Calculated properties

- Ga vacancy with added 2 H near the interface of pseudomorphic Al0.25Ga0.75N on GaN(0001), 4.2 Å into the Al0.25Ga0.75N from interface 1, the Ga face, (0001), of GaN against Al0.25Ga0.75N: hybrid DFT (HSE06) (remark: one site in one model; a broken-symmetry spin state; not checked against measurements) binding energy of 2 H relative to free atoms (positive = bound), in charge state +1 before and after 9.46 eV
- an O vacancy with added 2 H near the interface of amorphous SiO2 on amorphous InGaZnO4, 6.3 Å into the amorphous InGaZnO4 from interface 2: DFT (r2SCAN) (remark: one site in one model; an unsure charge correction; a lower structure may be missing; includes a wider rearrangement of the stack; its depth differs with its charge; not checked against measurements) binding energy of 2 H relative to free atoms (positive = bound), in charge state +2 before and after 5.29 eV
- oxygen vacancy complexed with 2 H in the vicinity of the interface of amorphous Al$_{2}$O$_{3}$ with bixbyite-type In$_{2}$O$_{3}$(001), 0.1 Å into the a-Al$_{2}$O$_{3}$ from interface 1: hybrid DFT (HSE06) (remark: one site in one model; includes a wider rearrangement of the stack; not checked against measurements) binding energy of 2 H relative to free atoms (positive = bound), in charge state 0 before and after 3.00 eV
- Si vacancy holding 2 added H near the SiO$_{2}$-on-Si(001) interface (model 2), Si side of interface 1, d = 2.7 Å: hybrid DFT (HSE06) (remark: one site in one model; includes a wider rearrangement of the stack; not checked against measurements) binding energy of 2 H relative to free atoms (positive = bound), in charge state 0 before and after 6.03 eV, binding energy relative to 2 free H atoms (positive if bound), Fermi level at the VBM of Si 5.95 eV, E$_{b}$(2 H), free-atom reference, positive if bound, E$_{F}$ = E$_{VBM}$ + E$_{g}$/2 of Si 6.03 eV, binding energy relative to 2 atomic H (positive if bound), E$_{F}$ = E$_{VBM}$ + E$_{g}$ of Si 5.54 eV